Calculated properties

## orthorhombic MgSiN2 (space group Pna21), Se substituting for N (site 2 of 2), 12.5% Se
PBEsol+D3(BJ) results
net spin magnetic moment per cell: 0.982 Bohr magnetons
maximum atom-resolved spin moment: 0.137 Bohr magnetons